Simulation summary

| formula | system | functional | remark | result |
|---|---|---|---|---|
| B2 AlSc | r2SCAN structure | LAK | - | ballistic conductance per area (across the (001) plane) 0.369 ×10¹⁵ S/m²; ballistic conductance per area (across the (110) plane) 0.376 ×10¹⁵ S/m²; ballistic conductance per area (across the (111) plane) 0.370 ×10¹⁵ S/m² |
| methylated amorphous SiO2 (a model of SiOCH), with 2.8 Si-CH3 and 1.4 OH per nm² | reaction C-H* + RuO4 → C-(RuO4·H)* at a full inhibitor layer of octylphosphonic acid (bound by OctPO3H2 + OH* → PC8H18O3* + H2O; 0.7 per nm²), 1.45 nm² cell, gas at 10 Pa | transition-state theory on rev-vdW-DF2//r2SCAN+rVV10 | not checked against measurements; an unconfirmed saddle; one patch of a glass that a learned potential made; the slab may have a lower form; with estimated vibrations | log10 of the net rate per site in s⁻¹, ignoring competing reactions (150 °C) -9.4; log10 of the net rate per site in s⁻¹, ignoring competing reactions (250 °C) -7.7; log10 of the net rate per site in s⁻¹, ignoring competing reactions (350 °C) -8.0 |
| gaseous SbF5 | name: antimony pentafluoride | PBE0-D3(BJ)//ωB97X-D3(BJ) | not checked against measurements | vertical ionization energy 14.76 eV; adiabatic ionization energy 13.75 eV; vertical electron affinity 1.80 eV; adiabatic electron affinity 3.25 eV; anion vertical detachment energy 4.66 eV |
| Hf0.5Zr0.5O2 (orthorhombic) between two W(001) contacts | Zr atom (bonded to 6 O at 2.07 to 2.40 Å; 3.1 Å into the orthorhombic Hf0.5Zr0.5O2 from the electrode's outer plane that the polarization points away from) in a stack | PBEsol ΔSCF on r2SCAN geometries | atoms' shifts narrowly missed their lab check; one small model of the interface; a final state screened by an electron from the metal, up to 1 eV under the poorly screened one; the oxide's binding energies are probably too high | difference of the Zr 3d binding energy from that of gaseous ZrF4 (the solid's counted from the Fermi level, and the gas's from the vacuum level) -9.31 eV |
| unimolecular decomposition of GeOF2(g) to GeF2(g) and O(g) | - | PBE0-D3(BJ)//ωB97X-D3(BJ) | not checked against measurements | bond dissociation energy at 0 K 2.81 eV |
| amorphous InZnO_x (In/Zn = 1/1) | O atom (of a hydroxyl; neighbours In at 2.25 Å (which has 5 O), In at 2.31 Å (5 O), In at 2.50 Å (5 O); H at 0.973 Å; 0.97 Å from the defect) at interstitial H (charge -1; as a hydroxyl; nearest metals In at 2.6 Å, Zn at 2.6 Å, In at 2.6 Å, Zn at 2.7 Å and In at 2.9 Å) | LAK ΔSCF on r2SCAN geometries | a learned potential made the glass; it may ionize in a larger cell; metals trap two of the electrons, and in HSE06 such forms are almost never as stable as charge +1; without the cell's charged background, about 0.2 eV higher per unit of positive charge | core-level O 1s binding-energy shift (relative to its element's mean in the defect-free film) 1.20 eV |
| interstitial H in amorphous Ga-Zn oxide (Ga:Zn = 5:1) | mean over sites, Fermi level at the conduction band minimum, against ½H2 | HISS | a learned potential made the glass; not checked against measurements; some of its traps are shallow in r2SCAN, and may ionise in a larger cell | formation energy (charge -1) 0.07 eV |
| C-doped Σ13 (431)[-111] symmetric tilt GB in fcc Cu | interstitial, 1.02 solute atoms per nm² | LAK + Landauer transport | the same calculation in r2SCAN missed its lab check on pure metals' clean boundaries; the solute changed the boundary's structure; may not be converged | specific resistance added to the clean boundary's 0.119 fΩ m²; specific resistance 0.266 fΩ m²; mean electron reflection probability 23.5 %; Landauer conductance per area 0.8835 ×10¹⁵ S/m² |
| interstitial La solute atom in hydrogenated amorphous silicon carbonitride SiCN:H (39% H) | charge +1, Fermi level at mid-gap, mean over cells' lowest sites | PBEsol on r2SCAN geometries | not checked against measurements; the glass is a bond-switching model | solution energy (against bulk La) -0.57 eV; solution energy (against a free La atom) -5.31 eV |
| perovskite LaScO3 | (001) film at +3% biaxial strain, space group P21/m, pseudocubic axes a ≤ b, single domain at 0 K and fixed strain | r2SCAN+rVV10 with PBEsol's Born charges and ε∞ | not checked against measurements | permittivity between fields of ±1 MV/cm (normal to the film) 27.9; polarization induced by 1 MV/cm (normal to the film) 2.38 μC/cm²; energy density stored at 1 MV/cm (normal to the film) 1.18 J/cm³ |
| H-covered Si(110) | reaction SiCl4(g) + H* → SiCl3* + HCl(g) (exchange with a surface group; the two bonds swap partners) at a surface Si atom, 1.25 nm² cell | HSE06-D3(BJ)//r2SCAN+rVV10 | not checked against measurements | adsorption energy before reaction (negative if bound) -0.41 eV; reaction energy (from the separated reactants to the separated products) 0.47 eV; reaction energy (from the separated reactants to the adsorbed products, before desorption) 0.24 eV; desorption energy of the gaseous product 0.23 eV |
| non-crystalline Al2O3 with 7.2 surface OH groups per square nanometer | reaction O-H* + MoO2Cl2 → O-MoO2Cl* + HCl at a full inhibitor layer of ethanethiol (bound by EtSH + OH* → C2H5S* + H2O; 4.5 per nm²), less one molecule per cell,, 1.11 nm² cell | rev-vdW-DF2//r2SCAN+rVV10 | not checked against measurements; one patch of a glass that a learned potential made; the slab has a lower form | transition-state energy (relative to the separated reactants) -0.42 eV; activation barrier (from the adsorbed state) 0.56 eV; reaction energy (from the separated reactants to the adsorbed products) -0.66 eV; reaction energy (from the separated reactants to the separated products) -0.48 eV |
| the gas-phase reaction Al(C2H5)3 → AlH(C2H5)2 + C2H4 | - | transition-state theory on ωB97M(2)//PBE0-D3(BJ) with Lindemann falloff | the same calculation in ωB97M-V missed its lab check on main-group rates | log10 of the rate constant in s⁻¹ (300 °C, in 100 Pa of N2) 0.6 |
| atomic N adsorbed on Rh(111) precovered with 5.0 CH3C per nm² | 1.01 nm² cell | rev-vdW-DF2 | this method missed its lab check on clean surfaces | formation energy (against NH3(g) and H2(g)) 0.54 eV; change in adsorption energy from the clean surface (positive if weaker) 0.19 eV |
| amorphous In-Ga-Zn-O (In:Ga:Zn = 3:2:1) | O atom (bonded to 3 In and 1 Ga; 3.02 Å from the defect) at interstitial H (charge +1; as a hydroxyl; nearest metals Ga at 2.4 Å, In at 2.6 Å, In at 2.9 Å, In at 2.9 Å and In at 3.1 Å) | r2SCAN | not checked against measurements; a learned potential made the glass; includes a lasting rearrangement of the glass; without the cell's charged background, about 0.2 eV higher per unit of positive charge; with the core hole its sign may differ | initial-state O 1s binding-energy shift (relative to its element's mean in the defect-free film) -0.16 eV; initial-state O 1s binding-energy shift (relative to the same atom without the defect) 0.15 eV |
| bare Ru(0001) surface | C atom (bonded to 2 H and 2 C; one of 2 alike) of intact adsorbed Ru(EtCp)2, coverage 0.99 per nm² | PBEsol ΔSCF on r2SCAN+rVV10 geometries | not checked against measurements; at best metastable, as a reacted form is lower | core-level C 1s binding-energy shift (relative to C bonded to 2 H and 2 C in gaseous Ru(EtCp)2, after adding the adsorbate-free surface's work function) -0.30 eV |